Calculated properties

Within r2SCAN meta-GGA, the La₇IrO₁₂(0001) surface (R-3) (remark: may be polar) is found to have a γ_surf of 1.01 J/m².
the BaW₄N₅(110) surface (P4/mmm) was studied in r2SCAN+rVV10, where its γ_surf equals 1.64 J/m².
Within r2SCAN meta-GGA, the Ta₃Au₄(001) surface (I4/mmm) is found to have a γ_surf of 1.16 J/m².
the Pd₆SiAs(010) surface (Pmc2₁) was studied in r2SCAN meta-GGA, where its γ_surf equals 1.34 J/m².
Within r2SCAN+rVV10, the L12 Ni₃Ge(111) surface is found to have a γ_surf of 2.14 J/m².
Within r2SCAN meta-GGA, the (11-1) surface of LiCu3ZnSi2S7 (Cc) is found to have a γ_surf of 0.38 J/m².
The (111) surface of Nb2Ga2GeSi (Amm2) was studied in r2SCAN meta-GGA, where its γ_surf equals 1.63 J/m².
Within DFT (PBEsol), a (111)-oriented surface of Na₇O₂(PO₄) (Cc) is found to have a γ_surf of 0.41 J/m².
the TiMoAl₂(213) surface (I4/mmm) was studied in r2SCAN meta-GGA, where its γ_surf equals 2.01 J/m².
Within r2SCAN+rVV10, the (10-1) surface of BiInSe2 (P21/m) is found to have a γ_surf of 0.32 J/m².
the WNiPt(001) surface (Ama2) (nonmagnetic calculation) was studied in r2SCAN meta-GGA, where its γ_surf equals 2.82 J/m².
Within r2SCAN meta-GGA, the Ca₄YSb₃(2-1-11) surface (P-31m) is found to have a γ_surf of 0.70 J/m².
Within r2SCAN meta-GGA, the NaCa₁₂Sn₄SbTe₁₈(001) surface (Cm) is found to have a γ_surf of 0.31 J/m².
the ordered In₀.₅Al₀.₅Sb(110) surface (Pmc2₁) was studied in r2SCAN+rVV10, where its γ_surf equals 0.56 J/m².
Within r2SCAN+rVV10, the NiSnGe₂As₄(103) surface (I-42m) (nonmagnetic calculation) is found to have a γ_surf of 0.76 J/m².
the In₂SbSe₂(0001) surface (P-3m1) was studied in r2SCAN+rVV10, where its γ_surf equals 0.13 J/m².
Within r2SCAN+rVV10, the KTaTe₂(20-21) surface (P6₃/mmc) is found to have a γ_surf of 0.50 J/m².
the Fe₁₃Co₃(201) surface (P4/mmm) was studied in r2SCAN meta-GGA, where its γ_surf equals 2.70 J/m².
Within r2SCAN meta-GGA, the (001) surface of LiCa7Mg16F48 (P2) is found to have a γ_surf of 0.74 J/m².
The (101) surface of Pb4PtIr3O14 (Pmna) was studied in r2SCAN meta-GGA, where its γ_surf equals 1.12 J/m².
Within r2SCAN meta-GGA, the (110) surface of W35C37 (Cm) is found to have a γ_surf of 3.38 J/m².
the cubic Laves phase ScCo₂(110) surface was studied in r2SCAN meta-GGA, where its γ_surf equals 2.20 J/m².
The (11-21) surface of Mo5Ga (P-3m1) was studied in r2SCAN meta-GGA, where its γ_surf equals 2.71 J/m².
the Ca₂ThMoO₄(PO₄)₂(100) surface (I4₁/amd) was studied in r2SCAN meta-GGA, where its γ_surf equals 0.56 J/m².
The (010) surface of HfVSi2 (Pbam) was studied in r2SCAN meta-GGA, where its γ_surf equals 2.14 J/m².
Within r2SCAN meta-GGA, the (103) surface of NaZn2AlTe4 (I-4) is found to have a γ_surf of 0.31 J/m².
Within r2SCAN meta-GGA, the calcium thiosilicate(121) surface (Pnma) is found to have a γ_surf of 0.58 J/m².
Within r2SCAN+rVV10, the MgCdSiS₄(112) surface (I-4) is found to have a γ_surf of 0.71 J/m².
the Y₃NiAl₃TiO₁₂(100) surface (Ia-3) was studied in r2SCAN meta-GGA (remark: may be polar), where its γ_surf equals 1.72 J/m².
Within r2SCAN meta-GGA, the (103) surface of Mg4Ga2N (I41/amd) is found to have a γ_surf of 1.11 J/m².
the Pt₂Ge(11-21) surface (P-3) was studied in r2SCAN meta-GGA, where its γ_surf equals 1.31 J/m².
the BaLaTe₂(10-17) surface (R-3m) was studied in r2SCAN+rVV10, where its γ_surf equals 0.66 J/m².